First-principles data

## Zn in place of one Si atom in the top plane of the Si-terminated tetragonal MoSi2(112) surface
rev-vdW-DF2 results
height of Zn above the clean surface's top atoms: 0.20 Å
displacement of Zn from the lattice site: 0.31 Å
distance from Zn to the nearest Si: 2.63 Å
distance from Zn to the nearest Mo: 2.64 Å
Bader charge of Zn: 0.17 e
largest displacement of a host atom: 0.32 Å